First-principles data

molybdenite (MoS₂) (P6₃/mmc)
functional: r2SCAN+D4
energy of formation: -1.0 eV/atom
experiment: formation enthalpy = -276 kJ/mol

Ag1 N1 O3 (R3̄c)
functional: DFT-r2SCAN
energy of formation: -0.3 eV/atom
experiment: Ag1 N1 O3 (Pbca): formation enthalpy = -124.4 kJ/mol (298 K)

KAc2Pd2Pt (Cmcm)
functional: r2SCAN+rVV10
energy of formation: -0.7 eV/atom

cubic ZrPt₃
functional: DFT-PBEsol
energy of formation: -1.1 eV/atom
experiment: ZrPt3 (P63/mmc): formation enthalpy = -552 kJ/mol (298 K)